Computed values

Compound, Space group, Functional, Remark, Highest-frequency Γ mode without LO–TO splitting [1/cm]
SrO4I2, "Ccce, no. 68", r²SCAN+D3(BJ), without LO-TO splitting, 738